DFT results

crystal & symmetry & theory & total magnetic moment per atom [μ_B/atom] \\
\hline
monoclinic Ca₂Co₃Ge₅ & C2/c & r²SCAN & 0.00 \\